rigid-ion Morse (force field) predicts that ordered Sn0.25Si0.75O2 (space group Imm2) has a volume of 9.3 Å³ per atom.
rSCAN predicts that Al4PAs2Sb (space group Pmm2) (+0.8% uniaxial strain along [100]) has a volume of 23.8 Å³ per atom.
PBE gives Ge1 Sb2 Se1 Te3 (space group Imm2) a volume of 32.2 Å³ per atom.
optB88-vdW predicts that Ge1 Mg2 N4 Zr1 (space group Cm) has a volume of 15.7 Å³ per atom.